First-principles data

1. scandium indium aluminum nitride (ScIn2Al3N6) in P3m1: r2SCAN (remark: doubtful: it includes the strain energy of another functional's geometry) ΔH_mix relative to InAlN2 (P3m1) and ScAlN2 (P3m1) 2.448 meV per atom